Calculated properties

According to LDA (VWN), MnCo (Pmma) (P = 8 GPa) has a density of states within about 0.2 eV of the Fermi level of 0.949 states/eV per atom and a mean Fermi velocity of 2.884 10⁵ m/s. According to PBEsol+DMFT, LuRhH6 (R-3m) (on the lattice of LaRhH6) has a largest lasting moment of a d shell in the paramagnet of 0.000 μB and a largest instantaneous moment of a d shell of 1.128 μB. According to HSE06, TaPt (Pmma) (+2% uniaxial strain along [001], other dimensions held) has a density of states within about 0.2 eV of the Fermi level of 0.642 states/eV per atom, a mean Fermi velocity of 4.620 10⁵ m/s, an energy relative to the unstrained cell of 8.798 meV/atom and a uniaxial stress, positive in tension of 8.419 GPa. According to DD-r²SCANH, Ag2HfCl2Br4 (C2/m) has a calculated smallest direct gap of 4.558 eV. At the HSE06 level, MnCo4Tl2In (Pmmm) (remark: doubtful: the cell isn't fully relaxed) shows an energy of formation of 0.12 eV/atom. According to PBEsol, Pt4Se3S (I-42m) has a volume of 20.5 Å³/atom. At the r²SCAN level, ordered Zr0.5Ti0.5O2 (Pc) shows a mean distance from the Ti site to its 7 nearest neighbours of 2.135 Å. According to HSE06, rock-salt indium(III) arsenide (-4.5% [110] uniaxial strain) has a density of states within about 0.2 eV of the Fermi level of 0.441 states/eV per atom, a mean Fermi velocity of 8.850 10⁵ m/s and a uniaxial stress, positive in tension of -3.669 GPa. According to optB88-vdW, ZrW2S6 (C2/m) has a density of states within about 0.2 eV of the Fermi level of 0.297 states/eV per atom. According to LDA, Pb2Sn2HgSe5 (Cm) has a hole mass (harmonic mean over directions) of 0.193 m_e. At the SCAN level, ZrRhAuZn (I-4m2) (remark: doubtful: it includes the strain energy of another functional's geometry) shows an energy of formation of -0.69 eV/atom. According to LDA, ScGa (P21/m) has a density of states within about 0.4 eV of the Fermi level of 0.820 states/eV per atom. At the r²SCAN+D3(BJ) level, ScBrI2 (Cm) shows a calculated band gap of 2.67 eV. At the r²SCAN level, NiSn (Pm-3m) shows a density of states within about 0.2 eV of the Fermi level of 0.518 states/eV per atom and a mean Fermi velocity of 6.184 10⁵ m/s. According to PBEsol+DMFT, MnAl (P4/mmm) (at 15 GPa) has a calculated band gap of 0.00 eV. According to GFN1-xTB (tight binding), ordered Sn0.9Si0.1 (R3m) (remark: without LO-TO splitting) has a top optical phonon of 327 cm-1.